Simulation summary

Compound	Method	Remark	Electronic dielectric constant	Static dielectric constant
amorphous In₀.₄₉W₀.₁₉Sn₀.₁₈Zn₀.₁₄O₁.₈₁	r2SCAN+rVV10	a learned potential made the glass	4.26	17.1